the RhTe2 (100) surface (Pnnm, No. 58) (film 8.1 angstroms in thickness) was studied in revPBE (remark: doubtful: it includes the strain energy of another functional's geometry), where its surface energy σ equals 0.74 J/m^2. the CrO4Ti (010) surface (Cmmm, No. 65) (film 9.7 angstroms in thickness) was studied in DFT (PBE), where its average nearest-neighbor distance equals 1.888 Å, its extent of the slab's atomic coordinates along the surface normal equals 8.853 Å and its minimum atomic pair distance r_min equals 1.799 Å. Neutral Li at an interstitial site in O2Si (P6322, No. 182) (supercell of 36 atoms, under oxygen-rich conditions) was studied in r2SCAN meta-GGA (remark: doubtful: it includes the strain energy of another functional's geometry), where its formation enthalpy equals 2.05 eV. Within optB88-vdW, a 2D form of NbS4Sc (P2/m, No. 10) (2 ML) is found to have a cleavage energy E_cl of 0.48 J/m^2. Within MACE-MPA-0 (machine-learned potential), the NbV (100) surface (Cmmm, No. 65) (film 8.0 angstroms in thickness) is found to have a surface energy σ of 2.26 J/m^2. Within PET-MAD-S 1.6 (machine-learned potential), AlGa3As3P (R3m) is found to have an enthalpy of mixing ΔH_mix from the P-43m end members AlGa3P4 and AlGa3As4 of 6.281 meV/atom. Within optB86b-vdW, AuCu3O2 (R-3m, No. 166) (remark: doubtful: the gap is so narrow that the bands may be crossed or inverted) is found to have a computed minimum direct band gap of 0.194 eV. C4GePbSi4Sn2 (Cm, No. 8) was studied in DFT (PBE), where its density of electronic states g(E) within roughly 0.4 eV on either side of the Fermi level equals 0.182 states/eV per atom. Within r2SCAN+SOC, Hf on the Zr site in Ni3Sn-type Ni3Zr (25% Hf substitution) is found to have a density of electronic states g(E) within roughly 0.4 eV on either side of the Fermi level of 0.331 states/eV per atom. AlIn2N6Sc2Y (C2, No. 5) was studied in PET-MAD-S 1.6 (machine-learned potential), where its max. Γ phonon freq. (computed cell) equals 650.5 cm^-1 and its enthalpy of mixing ΔH_mix from the Imm2 end members YScInN3 and AlScInN3 equals 19.06 meV/atom. Within DFT (PBE), Mn3VFe4Co4Si4 (P-43m) is found to have an average volume per atom of 11.1 Å3/atom. Within DFT (PBEsol), Ba4BrClF4I2 (I4mm, No. 107) is found to have a ΔE_f of -3.14 eV atom⁻¹. rock-salt OZn was studied in DFT (PBEsol), where its longitudinal sound velocity v_l (polycrystalline) equals 6.333 km s⁻¹, its transverse sound velocity v_t of the polycrystalline aggregate equals 3.151 km s⁻¹ and its Debye temperature from elastic constants equals 493.6 K. When OZn (P63mc) is measured, the longitudinal speed of sound is 6.4 km/s (300 K) and the transverse speed of sound is 2.945 km/s (300 K). When OZn (wurtzite, P63mc) is measured, the Debye temperature is 416 K (calorimetric, low-temperature limit). InLiO (P4/mmm, No. 123) was studied in PW91, where its density of electronic states g(E) within roughly 0.4 eV on either side of the Fermi level equals 0.154 states/eV per atom. Within DFT (PBE), a neutral Si-site vacancy (4-fold site) in GeN8Si5 (R-3m, No. 166) (simulation box of 28 atoms) is found to have a mean outward relaxation of the nearest neighbours around the defect of 0.205 Å and a max. displacement of host atoms of 0.239 Å. A neutral Ta-site vacancy in NbO5Ta (Cm, No. 8) (simulation box of 28 atoms) was studied in DFT (PBE), where its mean outward relaxation of the nearest neighbours around the defect equals -0.080 Å and its max. displacement of host atoms equals 1.289 Å. Within DFT (PBE), the orthorhombic perovskite CaO3Ti (001) surface (film 8.0 angstroms in thickness) is found to have an E_vac − E_VBM of 6.13 eV. Within DFT (PBE), C2Li4O5S (C2, No. 5) is found to have an effective mass of electrons of 1.93 m_e. Within PET-OMAD-S (machine-learned potential), the In2N5Sc3 (010) surface (Immm, No. 71) (film 6.9 angstroms in thickness) is found to have a surface energy σ of 1.06 J/m^2. Within SevenNet-0+D3(BJ) (machine-learned potential), CdHg5S3Se3 (Pm, No. 6) is found to have a VRH shear modulus G of 7.39 GPa, a VRH-averaged elastic modulus E of 21.16 GPa, a max. Γ phonon freq. (computed cell) of 257.9 cm^-1 and an enthalpy of mixing ΔH_mix from the Pm end members CdHg5S6 and CdHg5Se6 of 2.813 meV/atom. Within rev-vdW-DF2, the (11-20) surface of Sc2Al (P63/mmc) (4.9 Å film) is found to have a work function of 3.62 eV. The (100) surface of W2Mo (C2/m) (9.5 Å film) was studied in DFT (PBE), where its density of electronic states g(E) within roughly 0.2 eV on either side of the Fermi level equals 1.010 states/eV per atom. the AlO4P (001) surface (P21, No. 4) (film 4.5 angstroms in thickness) was studied in WC, where its E_vac − E_VBM equals 8.26 eV. Within SevenNet-l3i5+D3(BJ) (machine-learned potential), Y2In2AlGa3O12 (R3) is found to have a Debye temperature from elastic constants of 497.9 K. Within r2SCAN meta-GGA, a neutral Ga vacancy in GaS (R-3m) (under +2.4% of biaxial strain in the (0001) plane, 64-atom cell, S-rich) (remark: doubtful: it includes the strain energy of another functional's geometry) is found to have a formation enthalpy of 1.19 eV. Within EAM (force field), WCoMo2 (C2/m) is found to have a VRH shear modulus G of 98.73 GPa, a VRH-averaged elastic modulus E of 257.1 GPa and a max. Γ phonon freq. (computed cell) of 271.8 cm^-1. Within HSE06@PBE, Lu on the Y site in BiO4Y (I41/amd, No. 141) (1 in every 4 substituted) (remark: doubtful) is found to have a computed maximum bandgap in the neighbourhood of the Fermi energy of 2.499 eV. the GeTiY (100) surface (P4/nmm, No. 129) (film 6.0 angstroms in thickness) was studied in revPBE (remark: doubtful: it includes the strain energy of another functional's geometry), where its surface energy σ equals 1.57 J/m^2. The (11-20) surface of TaWN2 (P-6m2) (5.8 Å film) was studied in DFT (PBE), where its density of electronic states g(E) within roughly 0.2 eV on either side of the Fermi level equals 0.580 states/eV per atom. Ge2Si4Ta3 (C222, No. 21) was studied in PET-OMat-S (machine-learned potential), where its VRH shear modulus G equals 117.0 GPa and its VRH-averaged elastic modulus E equals 285.5 GPa. Within DFT (PBEsol), the GeNi2Si (110) surface (Pmm2, No. 25) (film 9.1 angstroms in thickness) (remark: doubtful: it includes the strain energy of another functional's geometry) is found to have a surface energy σ of 1.15 J/m^2. AsNbPTa (Cm, No. 8) was studied in PET-OMat-S (machine-learned potential), where its average volume per atom equals 16.9 Å3/atom.